DFT results

compound	system	functional	remark	result
4H-SiC(0001) with 1 ML of H (one atop each surface Si)	reaction Ru(PhEt)(Et-chd) → Ru(PhEt)* + Et-chd (Ru(PhEt)(Et-chd) = (1-ethyl-1,4-cyclohexadiene)(ethylbenzene)ruthenium), 0.98 nm² surface unit cell, gas-phase pressure of 10 Pa	transition-state theory on r²SCAN+rVV10	this method missed its lab check on sticking probabilities; a lower path may exist; a structure isn't fully relaxed; crowded by its periodic images; on the hexagonally stacked one of this polytype's two terraces; the saddle may be that of another motion	Arrhenius activation energy Ea with the adsorbed state as initial state, T = 250 °C 1.77 eV; log₁₀ of the Arrhenius prefactor for the surface reaction starting from the adsorbed state, in s⁻¹, at 250 °C 13.8; log10 of the first-order rate constant for reaction of the adsorbed species, in s⁻¹, at 250 °C -3.2; log10 of the back-reaction rate constant in s⁻¹ at 250 °C 4.0; log10 of the reaction probability per surface collision at 250 °C -15.0
bare β-Mo2N(001)	reaction Hf(NMe2)4 → C8H23HfN4* + H* (by C-H scission, on the surface's metal atoms; Hf(NMe2)4 = tetrakis(dimethylamido)hafnium), 1.44 nm² surface unit cell, gas-phase pressure of 10 Pa	transition-state theory on optB88-vdW//r²SCAN+rVV10	r2SCAN+rVV10 missed its lab check on sticking probabilities; its electronic state is in doubt; r2SCAN+rVV10's magnetism here may be an artefact; the slab has a lower form	Arrhenius activation energy Ea with the adsorbed state as initial state, T = 250 °C 0.51 eV; log10 of the first-order rate constant for reaction of the adsorbed species, in s⁻¹, at 250 °C 7.9; log10 of the back-reaction rate constant in s⁻¹ at 250 °C 5.0; log10 of the reaction probability per surface collision at 250 °C 0.0
model ruthenium native oxide, disordered RuO2 on Ru(0001), OH density 3.8 per nm²	reaction RuCpEt(CO)2 → RuC7H5O2* + C2H5* (RuCpEt(CO)2 = dicarbonyl(cyclopentadienyl)(ethyl)ruthenium), 1.57 nm² surface unit cell, gas-phase pressure of 10 Pa	transition-state theory on rev-vdW-DF2//r²SCAN+rVV10	this method missed its lab check on sticking probabilities; its electronic state is in doubt; one patch of a glass that a learned potential made	Arrhenius activation energy Ea with the adsorbed state as initial state, T = 250 °C 1.26 eV; log10 of the first-order rate constant for reaction of the adsorbed species, in s⁻¹, at 250 °C 2.3; log10 of the back-reaction rate constant in s⁻¹ at 250 °C -3.6; log10 of the reaction probability per surface collision at 250 °C -9.0
methylated a-SiO2 (SiOCH model) with 2.8 Si-CH3 and 1.4 OH per nm²	reaction CoCp(CO)2 → Co(C5H5)(CO)* + CO (CoCp(CO)2 = dicarbonyl(cyclopentadienyl)cobalt) at a full inhibitor layer of acetic acid (bound by AcOH + OH* → C2H3O2* + H2O; 0.7 per nm²), 1.45 nm² surface unit cell, gas-phase pressure of 10 Pa	transition-state theory on rev-vdW-DF2//r²SCAN+rVV10	not checked against measurements; one patch of a glass that a learned potential made; the slab may have a lower form; with estimated vibrations	Arrhenius activation energy Ea with the adsorbed state as initial state, T = 250 °C 2.12 eV; log10 of the first-order rate constant for reaction of the adsorbed species, in s⁻¹, at 250 °C -7.9; log10 of the back-reaction rate constant in s⁻¹ at 250 °C 11.1; log10 of the reaction probability per surface collision at 250 °C -20.6
bare Pt(111)	reaction MoO2Cl2 → MoO2Cl* + Cl* at a full inhibitor layer of pyridine (bound by pyridine → C5H4N* + ½ H2; 4.2 per nm²), 1.67 nm² cell, gas at 10 Pa	transition-state theory on optB88-vdW//r²SCAN+rVV10	not checked against measurements; from a constrained structure, not a true saddle; the adsorbed precursor is ionized, so this holds only at about one per cell; the inhibitors move aside, over an unknown barrier; the top may be a constrained point on the way into the layer; with estimated vibrations	Arrhenius activation energy Ea with the adsorbed state as initial state, T = 400 °C 0.94 eV; log10 of the first-order rate constant for reaction of the adsorbed species, in s⁻¹, at 400 °C 5.6; log10 of the one-way (forward) rate per site in s⁻¹ at 400 °C, with no reverse reaction 0.0
W(110) (clean surface)	reaction [C6H6N]* + AlCl3 → Cl* + [C6H6N]AlCl2* at a full inhibitor layer of aniline (bound by aniline → C6H6N* + ½ H2; 2.7 per nm²), 1.48 nm² surface unit cell, gas-phase pressure of 10 Pa	transition-state theory on rev-vdW-DF2//r²SCAN+rVV10	not checked against measurements; with estimated vibrations	Arrhenius activation energy Ea with the adsorbed state as initial state, T = 250 °C 1.20 eV; log10 of the first-order rate constant for reaction of the adsorbed species, in s⁻¹, at 250 °C 1.6; log10 of the back-reaction rate constant in s⁻¹ at 250 °C 4.6; log10 of the one-way (forward) rate per site in s⁻¹ at 250 °C, with no reverse reaction 1.6
wurtzite CoO(0001) with 5.7 bridging OH per nm² (a model of cobalt's native oxide), carrying the product of O-H* + RuCpEt(CO)2 → O-RuEt(CO)2* + CpH	reaction RuEt(CO)2* + H2 → RuH(CO)2* + C2H6, 1.40 nm² cell, gas at 10 Pa	transition-state theory on rev-vdW-DF2//r²SCAN+rVV10	not checked against measurements; a higher saddle may lie on the way; this method nearly closes the oxide's gap	Arrhenius activation energy Ea with the adsorbed state as initial state, T = 250 °C 0.90 eV; log10 of the first-order rate constant for reaction of the adsorbed species, in s⁻¹, at 250 °C 1.8; log10 of the back-reaction rate constant in s⁻¹ at 250 °C -3.6; log10 of the reaction probability per surface collision at 250 °C -11.5
Ru(0001) (clean surface)	reaction HfCp2Me2 → C12H15Hf* + H* (by C-H scission; HfCp2Me2 = bis(cyclopentadienyl)dimethylhafnium) at a full inhibitor layer of butanethiol (bound by BuSH → C4H9S* + ½ H2; 5.7 per nm²), 1.57 nm² surface unit cell, gas-phase pressure of 10 Pa	transition-state theory on rev-vdW-DF2//r²SCAN+rVV10	not checked against measurements; from a constrained structure, not a true saddle; the inhibitors move aside, over an unknown barrier; with estimated vibrations	Arrhenius activation energy Ea with the adsorbed state as initial state, T = 250 °C 5.48 eV; log10 of the first-order rate constant for reaction of the adsorbed species, in s⁻¹, at 250 °C -42.2; log10 of the reaction probability per surface collision at 250 °C -56.4
pristine amorphous HfO2	reaction Hf(OtBu)4 → Hf(OtBu)3* + OtBu* (Hf(OtBu)4 = tetrakis(tert-butoxo)hafnium), 1.19 nm² surface unit cell, gas-phase pressure of 10 Pa	transition-state theory on optB88-vdW//r²SCAN+rVV10	r2SCAN+rVV10 missed its lab check on sticking probabilities; crowded by its periodic images; one patch of a glass that a learned potential made	Arrhenius activation energy Ea with the adsorbed state as initial state, T = 250 °C 0.44 eV; log10 of the first-order rate constant for reaction of the adsorbed species, in s⁻¹, at 250 °C 8.3; log10 of the back-reaction rate constant in s⁻¹ at 250 °C 7.1; log10 of the one-way (forward) rate per site in s⁻¹ at 250 °C, with no reverse reaction 4.0
Ge(100)-(2×1) with two H per dimer, one on each dimer atom	reaction Ge-H* + MoF6 → Ge-F* + MoHF5, 1.28 nm² surface unit cell, gas-phase pressure of 10 Pa	transition-state theory on optB88-vdW//r²SCAN+rVV10	r2SCAN+rVV10 missed its lab check on sticking probabilities; a higher saddle may lie on the way; an electron probably moves on adsorption; the path was followed in a higher electronic state	Arrhenius activation energy Ea with the adsorbed state as initial state, T = 250 °C 1.07 eV; log10 of the first-order rate constant for reaction of the adsorbed species, in s⁻¹, at 250 °C 0.8
hydroxylated monoclinic ZrO2(-111), with 4.5 bridging OH per nm², carrying the product of O-H* + MoCp2H2 → O-MoH2(C5H5)* + CpH	reaction MoH2(C5H5)* + H2 → MoH3* + CpH, 1.33 nm² cell, gas at 10 Pa	transition-state theory on optB88-vdW//r²SCAN+rVV10	not checked against measurements; the saddle covers only part of the step	Arrhenius activation energy Ea with the adsorbed state as initial state, T = 250 °C 0.61 eV; log10 of the first-order rate constant for reaction of the adsorbed species, in s⁻¹, at 250 °C 4.5; log10 of the back-reaction rate constant in s⁻¹ at 250 °C 10.0; log10 of the reaction probability per surface collision at 250 °C -14.0
amorphous MoO3 surface bearing 4.1 OH groups per square nanometer, a model of the native oxide on Mo metal	reaction Ru(EtCp)2 → C14H17Ru* + H* (by C-H scission; Ru(EtCp)2 = bis(ethylcyclopentadienyl)ruthenium) at a full inhibitor layer of (dimethylamino)trimethylsilane (bound by SiMe3(NMe2) + H* → SiC3H9* + C2H7N; 2.7 per nm²), less one molecule per cell,, 1.46 nm² surface unit cell, gas-phase pressure of 10 Pa	transition-state theory on r²SCAN+rVV10	not checked against measurements; a lower path may exist; a surface atom is drawn up, over an unknown barrier; from a constrained structure, not a true saddle; one patch of a glass that a learned potential made; with estimated vibrations	Arrhenius activation energy Ea with the adsorbed state as initial state, T = 250 °C 1.15 eV; log₁₀ of the Arrhenius prefactor for the surface reaction starting from the adsorbed state, in s⁻¹, at 250 °C 13.6; log10 of the first-order rate constant for reaction of the adsorbed species, in s⁻¹, at 250 °C 2.5; log10 of the back-reaction rate constant in s⁻¹ at 250 °C 10.4; log10 of the one-way (forward) rate per site in s⁻¹ at 250 °C, with no reverse reaction -1.9
Co(0001) (clean surface)	reaction Ru(EtCp)2 → C14H17Ru* + H* (by C-H scission; Ru(EtCp)2 = bis(ethylcyclopentadienyl)ruthenium) at a full inhibitor layer of acetic acid (bound by AcOH → C2H3O2* + ½ H2; 6.8 per nm²), less one molecule per cell,, 1.47 nm² surface unit cell, gas-phase pressure of 10 Pa	transition-state theory on rev-vdW-DF2//r²SCAN+rVV10	not checked against measurements; with estimated vibrations	Arrhenius activation energy Ea with the adsorbed state as initial state, T = 250 °C 1.15 eV; log10 of the first-order rate constant for reaction of the adsorbed species, in s⁻¹, at 250 °C 2.0
hydroxylated wz-ZnO(0001) slab with a bridging OH surface density of 5.6 nm⁻²	reaction O-H* + HfCl4 → O-HfCl3* + HCl at a full inhibitor layer of (dimethylamino)trimethylsilane (bound by SiMe3(NMe2) + H* → SiC3H9* + C2H7N; 2.8 per nm²), less one molecule per cell,, 1.44 nm² surface unit cell, gas-phase pressure of 10 Pa	transition-state theory on rev-vdW-DF2//r²SCAN+rVV10	not checked against measurements; from a constrained structure, not a true saddle; the polar slab has an unscreened field; the products lie above the transition state; with estimated vibrations	Arrhenius activation energy Ea with the adsorbed state as initial state, T = 250 °C 0.80 eV; log10 of the first-order rate constant for reaction of the adsorbed species, in s⁻¹, at 250 °C 5.4; log10 of the reaction probability per surface collision at 250 °C 0.0
Rh(111) (clean surface)	reaction MoO2Cl2 → MoO2Cl* + Cl* at a full inhibitor layer of (dimethylamino)trimethylsilane (bound by SiMe3(NMe2) → SiC5H14N* + ½ H2; 2.0 per nm²), 0.99 nm² surface unit cell, gas-phase pressure of 10 Pa	transition-state theory on r²SCAN+rVV10	not checked against measurements; r2SCAN+rVV10's magnetism here may be an artefact; with estimated vibrations	Arrhenius activation energy Ea with the adsorbed state as initial state, T = 400 °C 1.09 eV; log₁₀ of the Arrhenius prefactor for the surface reaction starting from the adsorbed state, in s⁻¹, at 400 °C 13.2; log10 of the first-order rate constant for reaction of the adsorbed species, in s⁻¹, at 400 °C 5.0; log10 of the back-reaction rate constant in s⁻¹ at 400 °C 0.2; log10 of the one-way (forward) rate per site in s⁻¹ at 400 °C, with no reverse reaction 4.1
hydroxylated hexagonal La2O3(0001), with 10.0 OH per nm²	reaction MoO2Cl2 → MoO2Cl* + Cl*, 1.20 nm² cell, gas at 10 Pa	transition-state theory on optB88-vdW//r²SCAN+rVV10	r2SCAN+rVV10 missed its lab check on sticking probabilities; a higher saddle may lie on the way; an unconfirmed saddle; includes a surface proton's move; other bonds change too; the slab has a lower form; the surface has many forms, and lower ones may exist; with estimated vibrations	Arrhenius activation energy Ea with the adsorbed state as initial state, T = 250 °C 0.14 eV; log10 of the first-order rate constant for reaction of the adsorbed species, in s⁻¹, at 250 °C 12.2; log10 of the one-way (forward) rate per site in s⁻¹ at 250 °C, with no reverse reaction 4.2
Cu(111) (clean surface)	reaction Ru(chd)(CO)3 → Ru(chd)(CO)2* + CO* (Ru(chd)(CO)3 = tricarbonyl(1,3-cyclohexadiene)ruthenium) at a full inhibitor layer of acetic acid (bound by AcOH → C2H3O2* + ½ H2; 6.7 per nm²), less one molecule per cell,, 1.48 nm² surface unit cell, gas-phase pressure of 10 Pa	transition-state theory on optB88-vdW//r²SCAN+rVV10	not checked against measurements; an unconfirmed saddle; with estimated vibrations	Arrhenius activation energy Ea with the adsorbed state as initial state, T = 250 °C 1.62 eV; log10 of the first-order rate constant for reaction of the adsorbed species, in s⁻¹, at 250 °C -3.1; log10 of the back-reaction rate constant in s⁻¹ at 250 °C 6.1; log10 of the one-way (forward) rate per site in s⁻¹ at 250 °C, with no reverse reaction -10.4
TiN(111) with F adsorbed at full coverage in the would-be N positions of the next layer	reaction Ru(dmbd)(CO)3 → Ru(dmbd)(CO)2* + CO (Ru(dmbd)(CO)3 = tricarbonyl(2,3-dimethylbutadiene)ruthenium), 0.93 nm² surface unit cell, gas-phase pressure of 10 Pa	transition-state theory on rev-vdW-DF2//r²SCAN+rVV10	this method missed its lab check on sticking probabilities; a higher saddle may lie on the way; an upper limit	Arrhenius activation energy Ea with the adsorbed state as initial state, T = 250 °C 1.73 eV; log10 of the first-order rate constant for reaction of the adsorbed species, in s⁻¹, at 250 °C -3.0; log10 of the reaction probability per surface collision at 250 °C -17.4
amorphous Si2N2O slab bearing NH2 (1.7 nm⁻²), OH (3.4 nm⁻²) and NH (3.4 nm⁻²)	reaction Ru(dmbd)(CO)3 → Ru(dmbd)(CO)2* + CO (Ru(dmbd)(CO)3 = tricarbonyl(2,3-dimethylbutadiene)ruthenium), 1.18 nm² surface unit cell, gas-phase pressure of 10 Pa	transition-state theory on rev-vdW-DF2//r²SCAN+rVV10	this method missed its lab check on sticking probabilities; its edge-sharing tetrahedra may be unusually reactive; one patch of a glass that a learned potential made; the slab has a lower form	Arrhenius activation energy Ea with the adsorbed state as initial state, T = 250 °C 1.64 eV; log10 of the first-order rate constant for reaction of the adsorbed species, in s⁻¹, at 250 °C -2.5; log10 of the back-reaction rate constant in s⁻¹ at 250 °C 10.6; log10 of the reaction probability per surface collision at 250 °C -15.6
Cu2O(100) surface bearing 5.6 bridging OH groups per nm², representing the native oxide of copper	reaction O-H* + hexyne → O-(hexyne·H)* (with one of the surface's O pulled off it and onto the C; hexyne = 3-hexyne), 1.43 nm² surface unit cell, gas-phase pressure of 10 Pa	transition-state theory on rev-vdW-DF2//r²SCAN+rVV10	this method missed its lab check on sticking probabilities; a lower path may exist	Arrhenius activation energy Ea with the adsorbed state as initial state, T = 250 °C 1.28 eV; log10 of the first-order rate constant for reaction of the adsorbed species, in s⁻¹, at 250 °C -1.0; log10 of the back-reaction rate constant in s⁻¹ at 250 °C -5.7; log10 of the reaction probability per surface collision at 250 °C -12.7
clean C54-TiSi2(001)	reaction C4H9S* + H2 → BuSH + H* at a full inhibitor layer of butanethiol (bound by BuSH → C4H9S* + H*; 5.1 per nm²), 1.57 nm² surface unit cell, gas-phase pressure of 10 Pa	transition-state theory on optB88-vdW//r²SCAN+rVV10	r2SCAN+rVV10 missed its lab check on layers' densities and losses; a higher saddle may lie on the way; the slab has a lower form	Arrhenius activation energy Ea with the adsorbed state as initial state, T = 250 °C 0.76 eV; log10 of the first-order rate constant for reaction of the adsorbed species, in s⁻¹, at 250 °C 2.3; log10 of the back-reaction rate constant in s⁻¹ at 250 °C 10.1; log10 of the reaction probability per surface collision at 250 °C -16.4
Mo(110) (clean surface)	reaction Mo(CO)6 → Mo(CO)5* + CO* at a full inhibitor layer of (dimethylamino)trimethylsilane (bound by SiMe3(NMe2) → SiC5H14N* + ½ H2; 2.0 per nm²), 1.54 nm² surface unit cell, gas-phase pressure of 10 Pa	transition-state theory on optB88-vdW//r²SCAN+rVV10	not checked against measurements; from a constrained structure, not a true saddle; its electronic state is in doubt; the inhibitors move aside, over an unknown barrier; the rate leaves out the wait in a deeper state, so may be far too fast; the top may be a constrained point on the way into the layer; with estimated vibrations	Arrhenius activation energy Ea with the adsorbed state as initial state, T = 250 °C 0.67 eV; log10 of the first-order rate constant for reaction of the adsorbed species, in s⁻¹, at 250 °C 2.9
Si(100)-(2×1) surface with one NH2 and one H per dimer and all NH2 groups aligned on one side of the row	reaction N-H* + HfCp(NMe2)3 → N-Hf(C5H5)(NMe2)2* + HNMe2 (HfCp(NMe2)3 = (cyclopentadienyl)tris(dimethylamido)hafnium), 1.18 nm² surface unit cell, gas-phase pressure of 10 Pa	transition-state theory on HSE06-D3(BJ)//r²SCAN+rVV10	r2SCAN+rVV10 missed its lab check on sticking probabilities	Arrhenius activation energy Ea with the adsorbed state as initial state, T = 250 °C 0.47 eV; log10 of the first-order rate constant for reaction of the adsorbed species, in s⁻¹, at 250 °C 5.9; log10 of the back-reaction rate constant in s⁻¹ at 250 °C 8.3; log10 of the reaction probability per surface collision at 250 °C -6.6
pristine Si–Co–Si trilayer-terminated CoSi2(111)	reaction aniline → C6H6N* + H* (by C-H scission), 1.10 nm² surface unit cell, gas-phase pressure of 10 Pa	transition-state theory on r²SCAN+rVV10	this method missed its lab check on sticking probabilities	Arrhenius activation energy Ea with the adsorbed state as initial state, T = 250 °C 0.67 eV; log₁₀ of the Arrhenius prefactor for the surface reaction starting from the adsorbed state, in s⁻¹, at 250 °C 12.2; log10 of the first-order rate constant for reaction of the adsorbed species, in s⁻¹, at 250 °C 5.7; log10 of the back-reaction rate constant in s⁻¹ at 250 °C 8.4; log10 of the reaction probability per surface collision at 250 °C -0.9
amorphous WO3 with 4.1 OH per nm² (a model of tungsten's native oxide), carrying the product of O-H* + RuCpEt(CO)2 → O-Ru(C5H5)(CO)2* + C2H6	reaction Ru(C5H5)(CO)2* + H2 → RuH(C5H5)(CO)2* + H* (with that H on an atom that held the fragment, and then RuC7H6O2 leaves to the gas), 1.46 nm² cell, gas at 10 Pa	transition-state theory on optB88-vdW//r²SCAN+rVV10	not checked against measurements; one patch of a glass that a learned potential made; the precursor's own reaction is doubtful	Arrhenius activation energy Ea with the adsorbed state as initial state, T = 250 °C 1.15 eV; log10 of the first-order rate constant for reaction of the adsorbed species, in s⁻¹, at 250 °C 1.3; log10 of the back-reaction rate constant in s⁻¹ at 250 °C 3.8; Arrhenius activation energy for desorption of the gaseous product at 250 °C 0.89 eV; log10 k_des (k_des in s⁻¹) for the gaseous product at 250 °C 9.4; log10 of the reaction probability per surface collision at 250 °C -11.9
amorphous Al2O3 with 7.2 OH per 100 Å² of surface	reaction C6H15OSi* + H2 → C6H16OSi + H* at a full inhibitor layer of butyl(dimethylamino)dimethylsilane (bound by SiMe2(nBu)(NMe2) + H* → SiC6H15* + C2H7N; 2.7 per nm²), 1.11 nm² surface unit cell, gas-phase pressure of 10 Pa	transition-state theory on ωB97M-V//r²SCAN+rVV10	r2SCAN+rVV10 missed its lab check on layers' densities and losses; one patch of a glass that a learned potential made; the slab has a lower form	Arrhenius activation energy Ea with the adsorbed state as initial state, T = 250 °C 1.97 eV; log10 of the first-order rate constant for reaction of the adsorbed species, in s⁻¹, at 250 °C -7.4; log10 of the back-reaction rate constant in s⁻¹ at 250 °C 12.2; log10 of the reaction probability per surface collision at 250 °C -21.3